Calculated properties

* V_O near the m-HfO₂(001)/a-SiO₂ interface, in monoclinic HfO₂, 1.7 Å from interface 2, at a 3-Hf coordinated site: hybrid DFT (HSE06) (remark: one site in one model; a metastable level; this method missed its lab check; includes rebonding) vertical -2→-1 transition level above the VBM of monoclinic HfO₂ 4.29 eV, energy gained by relaxing the defect in charge state -1 from the geometry of charge state -2 1.25 eV, mass-weighted displacement ΔQ between charge states -1 and -2 11.3 amu^½ Å